## Pt₇Si₄ (P6̄m2)
WC results
atomic volume: 15.5 Å3/atom

## Si₅C₄Ge (R3m)
DFT-LDA results
remark: doubtful
average DOS within approximately ±0.2 eV of the Fermi level: 0.126 states/eV per atom